Computed values

- Al2 O1 Y6 (1 1 1) [Fm3̄m], film thickness 16.4 Å: DFT-r2SCAN near-Fermi-level density of states (DOS, window half-width ≈ 0.2 eV) 1.046 states/eV per atom
- Si1 Ti2 (101̄0) [P6̄2m], film thickness 11.8 Å: DFT-HSE06 near-Fermi-level density of states (DOS, window half-width ≈ 0.2 eV) 0.503 states/eV per atom
- Ir1 Nb1, slab cut parallel to the (001) plane, t ≈ 10 Å, outermost Nb atoms replaced with V: rMS-RPBEl near-Fermi-level density of states (DOS, window half-width ≈ 0.2 eV) 0.931 states/eV per atom
- SrLaCu2As2 [P-3m1], (11-20) surface, 4.2 Å film: r2SCAN+SOC near-Fermi-level density of states (DOS, window half-width ≈ 0.2 eV) 0.803 states/eV per atom
- Al4 Cu1 Ru1, slab cut parallel to the (100) plane, t ≈ 12 Å, outermost Al atoms replaced with Ni: DFT-HSE06 near-Fermi-level density of states (DOS, window half-width ≈ 0.2 eV) 0.352 states/eV per atom
- In1 S4 Se4 Ta4 (0 0 1) [F4̄3m], film thickness 10.4 Å: DFT-r2SCAN near-Fermi-level density of states (DOS, window half-width ≈ 0.2 eV) 0.330 states/eV per atom
- Al2 Ru3 Ti1 (0 1 0) [Cmmm], film thickness 12.7 Å: DFT (LDA) near-Fermi-level density of states (DOS, window half-width ≈ 0.2 eV) 0.805 states/eV per atom
- Si2 Y1, slab cut parallel to the (110) plane, ca. 8 Å thick: DFT-r2SCAN near-Fermi-level density of states (DOS, window half-width ≈ 0.2 eV) 0.413 states/eV per atom
- P1 Pt3 Y1 (1 0 0) [I4mm], film thickness 7.9 Å: DFT-HSE06 near-Fermi-level density of states (DOS, window half-width ≈ 0.2 eV) 0.344 states/eV per atom
- VMoAs4 [Cm], (010) surface, 4.9 Å film: DFT-HSE06 near-Fermi-level density of states (DOS, window half-width ≈ 0.2 eV) 0.380 states/eV per atom
- Au1 Sc1 Y2 (1 0 0) [Imm2], film thickness 3.6 Å: DFT-r2SCAN near-Fermi-level density of states (DOS, window half-width ≈ 0.2 eV) 1.755 states/eV per atom
- Ga1 Mg1 (112̄0) [P6̄m2], film thickness 7.9 Å: DFT-HSE06 near-Fermi-level density of states (DOS, window half-width ≈ 0.2 eV) 0.333 states/eV per atom
- CoCu2Al [R3m]: DFT-HSE06 near-Fermi-level density of states (DOS, window half-width ≈ 0.2 eV) 0.254 states/eV per atom, spin polarisation of the electronic states near the Fermi level -20.48 %, maximum atom-resolved spin moment 1.851 μB
- As1 Ca1 Pt1 (112̄0) [P6̄m2], film thickness 10.5 Å: r2SCAN+rVV10 near-Fermi-level density of states (DOS, window half-width ≈ 0.2 eV) 0.360 states/eV per atom
- Ge1 Ni3 Si1 [P6̄m2]: mBEEF near-Fermi-level density of states (DOS, window half-width ≈ 0.2 eV) 0.424 states/eV per atom
- Nb6Mo5Al [Immm], (001) surface, 13.6 Å film: DFT-PBEsol near-Fermi-level density of states (DOS, window half-width ≈ 0.2 eV) 0.861 states/eV per atom
- Ag1 Au4 Pd4 [I4/mmm]: DFT-HSE06 near-Fermi-level density of states (DOS, window half-width ≈ 0.2 eV) 0.283 states/eV per atom
- Rh3 Sn4 (1 0 0) [C2/m], film thickness 12.5 Å: DFT-HSE06 near-Fermi-level density of states (DOS, window half-width ≈ 0.2 eV) 0.353 states/eV per atom
- Ti3TaAl2C2 [P3m1], (11-20) surface, 6.1 Å film: DFT-PBEsol near-Fermi-level density of states (DOS, window half-width ≈ 0.2 eV) 0.641 states/eV per atom
- La6CuSe5 [C2/m], (010) surface, 19.1 Å film: HSEsol near-Fermi-level density of states (DOS, window half-width ≈ 0.2 eV) 0.442 states/eV per atom
- Nb5 Pd1 Ru6 (0 0 1) [Immm], film thickness 6.4 Å: DFT-r2SCAN near-Fermi-level density of states (DOS, window half-width ≈ 0.2 eV) 0.988 states/eV per atom
- Au1 Zr3 (1 1 0) [P4/mmm], film thickness 4.5 Å: DFT-HSE06 near-Fermi-level density of states (DOS, window half-width ≈ 0.2 eV) 0.822 states/eV per atom
- Ba1 In1 Pd1 (0 0 1) [P2₁3], film thickness 10.7 Å: DFT-PBEsol near-Fermi-level density of states (DOS, window half-width ≈ 0.2 eV) 0.667 states/eV per atom
- La2 Mg5 Y1 (1 1 0) [I4/mmm], film thickness 5.2 Å: DFT-r2SCAN near-Fermi-level density of states (DOS, window half-width ≈ 0.2 eV) 0.762 states/eV per atom
- Ge1 Hf4 Ni1 [I422]: r2SCAN-L near-Fermi-level density of states (DOS, window half-width ≈ 0.2 eV) 1.155 states/eV per atom
- Mo2 Nb1 W3 (1 1 0) [Imma], film thickness 8.1 Å: r2SCAN+SOC near-Fermi-level density of states (DOS, window half-width ≈ 0.2 eV) 0.711 states/eV per atom
- In2 Pt3 Sb1 (0 1 0) [Cmcm], film thickness 10.6 Å: DFT-PBEsol (remark: doubtful) near-Fermi-level density of states (DOS, window half-width ≈ 0.2 eV) 0.472 states/eV per atom
- Ir1 Rh1 Sn1 Zn1 [F4̄3m]: DFT-r2SCAN near-Fermi-level density of states (DOS, window half-width ≈ 0.2 eV) 0.513 states/eV per atom, avg. Fermi velocity v_F 4.068 10⁵ m/s
- Mg2 Rh1, slab cut parallel to the (110) plane, t ≈ 11 Å, outermost Mg atoms replaced with Al: rMS-RPBEl near-Fermi-level density of states (DOS, window half-width ≈ 0.2 eV) 0.588 states/eV per atom
- Ba2 Cu1 Zn1 [Amm2]: DFT (LDA) near-Fermi-level density of states (DOS, window half-width ≈ 0.2 eV) 0.741 states/eV per atom, avg. Fermi velocity v_F 3.871 10⁵ m/s
- Co1 Ni2 Pt3 (1 0 0) [C2/m], film thickness 6.5 Å: DFT-PBEsol near-Fermi-level density of states (DOS, window half-width ≈ 0.2 eV) 1.456 states/eV per atom, spin polarisation of the electronic states near the Fermi level -64.04 %, maximum atom-resolved spin moment 2.049 μB
- Cu3 Ir1 (101̄0) [P6₃/mmc], film thickness 13.4 Å: optB88-vdW near-Fermi-level density of states (DOS, window half-width ≈ 0.2 eV) 0.965 states/eV per atom